Simulation summary

When N1 P5 Sr9 (Cm) is calculated with PET-OMat-S (machine-learned potential) (remark: doubtful: the cell and its end members may not have kept one structure), the energy of mixing from Sr3N2 and Sr3P2 in the C2/m structure is 40.19 meV/atom. When N1 P1 Sr3 (Cm) is calculated with HSE06 (remark: doubtful: the cell and its end members may not have kept one structure), the energy of mixing from Sr3N2 and Sr3P2 in the C2/m structure is 96.30 meV/atom.